First-principles data

| Compound | Space group | Functional | Volume [Å3/atom] |
|---|---|---|---|
| Ni2Pt2GeSi3 | Pm | SevenNet-0 (machine-learned potential) | 14 |